DFT (PBEsol) predicts that Ti₃PtGe₄ [Pm, No. 6] has a ⟨dNN⟩ (Ge site, 9-fold coordination) of 2.709 Å.